Computed values

When a bilayer of α-In2Se3-type In2Te3 (fourfold side down) in AbBcA BcCaB stacking (stacking sequence read from the bottom up, capital letters denote anions) is calculated with r2SCAN+rVV10 (remark: rough, as the gap is nearly or fully closed; a layer's own planes slip at some shifts, so it may keep its form only by symmetry), the distance from the top atomic plane of the lower layer to the bottom atomic plane of the upper layer is 3.263 angstrom, the interlayer shear mode (SM) frequency for rigid layers is 11.6 cm^-1 and the out-of-plane rigid-layer mode frequency is 17.1 cm^-1.

When B replacing Ga complexed with Li replacing Ga in gallium mononitride (charge -2, C1 symmetry, local vibrational mode: the 8th highest of 8 found about its light atoms, in a phonon gap) is calculated with r²SCAN (remark: further local modes may be missing), the fraction of the mode's kinetic energy on one N atom 1.55 Å from the defect B atom is 0.38, the kinetic energy distribution (KED) fraction for one lithium atom in the vicinity of the defect is 0.15, the fraction of the mode's kinetic energy localized on the defect's B atom is 0.11 and the fraction of the mode's kinetic energy on one N atom 1.69 Å from the defect B atom is 0.03.